{"compound": "Sc2Ni2Ge", "space_group": "C2/c", "method": "r2SCAN meta-GGA", "cell volume per atom [A^3/atom]": 15.6}
{"compound": "Rb2Ce2VSe6", "space_group": "C2/m", "method": "r2SCAN+rVV10", "cell volume per atom [A^3/atom]": 31.3}
{"compound": "La2In2Sn", "space_group": "C2/m", "method": "r2SCAN meta-GGA", "cell volume per atom [A^3/atom]": 30.9}
{"compound": "Ti2Cu4Zn", "space_group": "Immm", "method": "r2SCAN meta-GGA", "cell volume per atom [A^3/atom]": 13.2}